DFT results

orthorhombic HgAuCu4Sb2S8 (Amm2, #38) | DFT-r2SCAN | formation energy: -0.20 eV per atom
LaRu2In2B (P4/mmm), C substituting for B, 1 in 4 | MS0 | DOS within ~0.4 eV of EF: 0.351 states/eV per atom
monoclinic Au6In2Sn (C2/m, #12), (100) face, 6.5 Å film | DFT-r2SCAN | specific surface energy: 0.75 J/m²
monoclinic TiPtCu2 (P21/m, #11) | HSE12s | DOS within ~0.4 eV of EF: 0.433 states/eV per atom
SrBi2O6 (P-31m), Hf substituting for Bi, 1 in 6 | PBEsol+SOC | net spin magnetisation per cell: 0.997 μB | maximum atom-resolved spin moment: 0.096 μB | maximum magnitude of the site-projected orbital moment: 0.002 μB
Cd2SSe (Pmm2), neutral Cd vacancy (next to 4 Se), 24-atom cell, from the pure elements | DFT-PBEsol | E_f: 3.31 eV
hexagonal Ca3ZnAl3Sn2 (P-62m, #189), (10-10) face, 12.6 Å film | DFT-HSE06 (remark: doubtful: it includes the strain energy of another functional's geometry) | specific surface energy: 0.79 J/m²
monoclinic Hg2As3Br (C2/c, #15), Al atom occupying a Hg lattice site (Al_{Hg}), 1 in 12 | PET-OMat-S (machine-learned potential) | substitution energy E_sub: -1.12 eV
cubic Ra2Sn (Fm-3m, #225), (110) face, 9.0 Å film | DFT-PBEsol | calculated band-gap energy: 0.00 eV
trigonal Mg3Y3AuCu2 (P31m, #157), neutral Au antisite on the Cu site (Au_{Cu}), 27-atom cell | DFT-HSE06 | DOS within ~0.4 eV of EF: 0.700 states/eV per atom
cubic TiMnIrSn (F-43m, #216) | DFT-r2SCAN | volume: 14.9 Å³/atom
tetragonal La5Ag2In (I4/mcm, #140), neutral La vacancy (V_{La}) (14-fold site), 32-atom cell, from the pure elements | DFT-r2SCAN | E_f: 1.26 eV
tetragonal Be2Zn3SSe4 (I-4m2, #119) | DFT-HSE06 | length of lattice vector a: 3.814 Å | c-axis length: 27.45 Å | ρ_calc: 4.675 g/cm^3 | average distance from each atom to its closest neighbor: 2.330 Å | smallest interatomic separation: 2.204 Å
orthorhombic SrPb2F6 (Immm, #71) | DFT-PBEsol | formation energy: -2.88 eV per atom
orthorhombic ordered Ba0.5Ca0.5HfO3 (Imm2, #44), Cl atom occupying an O lattice site (Cl_{O}) (site 2 of 3), 1 in 18 | DFT-r2SCAN (remark: doubtful) | substitution energy E_sub: 5.09 eV
CaMg2Pd9 (P4/mmm), Zn substituting for Mg, 1 in 4 | DFT-PBEsol | DOS within ~0.4 eV of EF: 0.828 states/eV per atom
tetragonal ScZr4Cu (P4/mmm, #123), (110) face, 4.5 Å film | DFT-r2SCAN | work function Φ: 3.72 eV
tetragonal Rb2TeAt6 (I4/m, #87), (101) face, 20.2 Å film | HSEsol | EA: 4.22 eV
tetragonal LaPdSb2 (P4/nmm, #129), (100) face, 6.7 Å film | DFT-r2SCAN | DOS within ~0.2 eV of EF: 0.725 states/eV per atom
Rb2NiBr4Cl2 (I4/mmm), (101) surface, 17.3 Å film | DFT-PBEsol | EA: 5.86 eV
hexagonal PdNi5 (P-62m, #189), (10-10) face, 7.5 Å film | DFT-HSE06 | DOS within ~0.2 eV of EF: 0.214 states/eV per atom | spin polarization ratio near the Fermi energy: -19.78 % | maximum atom-resolved spin moment: 1.055 μB
monoclinic Nb4VC5 (C2/m, #12) | DFT-PBEsol | DOS within ~0.2 eV of EF: 0.392 states/eV per atom | shear modulus (VRH average): 210.6 GPa | isotropic Young's modulus in the Voigt–Reuss–Hill (VRH) scheme: 516.1 GPa | isotropic Poisson ratio (VRH): 0.225 | polycrystalline longitudinal sound velocity: 8.867 km s⁻¹ | shear sound speed (polycrystalline): 5.281 km s⁻¹
trigonal CdGa2HfO6 (P-3m1, #164) | DFT-PBEsol | effective mass of electrons: 0.29 mₑ
orthorhombic ZrRhAs (Pnma, #62) | PET-OMAD-S (machine-learned potential) | B0: 179 GPa
monoclinic CrTe2I (C2/m, #12), neutral I antisite on the Te site (I_{Te}) (next to 1 Cr and 2 Te), 24-atom cell | DFT (LDA) (remark: doubtful: the moment doesn't fit the electron count, so bands are partly filled on this k-mesh) | net spin magnetisation per cell: 15.83 μB | maximum atom-resolved spin moment: 2.968 μB
orthorhombic MnF2 (Pbcn, #60), neutral H interstitial defect (H_{i}), 24-atom cell, F-rich | DFT-r2SCAN | E_f: 2.08 eV
wolframite-type MgMoO4 (P2/c, #13), Ge atom occupying an O lattice site (Ge_{O}) (next to 1 Mg and 2 Mo), 1 in 16 | DFT-HSE06 (remark: doubtful: two programs disagree under PBEsol) | substitution energy E_sub: 5.22 eV
tetragonal Pt3Ag2 (I4/mmm, #139), (001) face, 10.1 Å film | DFT (LDA) | work function Φ: 4.84 eV
Ni7B3 (P63mc), neutral B vacancy, 40-atom cell | DFT-HSE06 | DOS within ~0.4 eV of EF: 0.364 states/eV per atom
monoclinic MgHfZr3N5 (Cm, #8) | DFT-PBEsol | formation energy: -1.84 eV per atom
hexagonal Ti4AuGaC2 (P-6m2, #187) | DFT-PBEsol | DOS within ~0.2 eV of EF: 0.629 states/eV per atom | shear modulus (VRH average): 88.60 GPa | isotropic Young's modulus in the Voigt–Reuss–Hill (VRH) scheme: 225.0 GPa | single-crystal elastic constant C11: 292.4 GPa | single-crystal elastic constant C12: 115.8 GPa | single-crystal elastic constant C13: 85.44 GPa
tetragonal Y5BSe4 (I4/m, #87), Sc atom occupying an Y lattice site (Sc_{Y}) (next to 2 B and 4 Se), 1 in 15 | r²SCAN+SOC | DOS within ~0.4 eV of EF: 0.330 states/eV per atom